Crystal & Symmetry & Case & Method & Net magnetic moment [μB/atom] \\
\hline
Ti2ZrMoSe8 & C2/m & nanosheet, 1-layer-thick film & LDA & 0.00 \\
Na3CoO2 & P42/mnm & - & LDA & 0.33 \\
NpCu2Ge2 & I4/mmm & - & r2SCAN & 0.79 \\
Ni3Co4Ru & P4/mmm & - & SOGGA & 0.93 \\
Mn2Co4Au2N & I4/mmm & - & optB88-vdW & 1.15 \\
ZrFe4Si2 & P42/mnm & (100) surface, 3.4 Å film & PBEsol & 0.86 \\
rutile-type CrO2 (100) surface & - & slab thickness = 4.4 Å & vdW-DF-cx & 0.67 \\
TlCrO2Cl2 & Pmm2 & nanosheet, 1-layer-thick film & rVV10 & 0.50 \\
FeCo8Ni3 (10-10) surface & P-31m & slab thickness = 7.4 Å & r2SCAN & 1.66 \\
Pt4Ni3Sn (100) surface & I4/mmm & slab thickness = 3.9 Å & PBEsol+SOC & 0.31 \\
Fe6GeGa & P-6m2 & - & optB88-vdW & 1.54 \\
MnAlSi (110) surface & I4mm & slab thickness = 6.4 Å & optPBE-vdW & 0.44 \\